First-principles data

Ta-W compound Ta$_{11}$W (Cmmm), (010) surface plane, 13.9 Å film by HISS (remark: doubtful: it includes the strain energy of another functional's geometry) => surface energy 2.8 J/m2